Ga3InAlN5 [#8] was studied in DFT-PBE, where its mean atomic volume equals 10.8 Å^3/atom.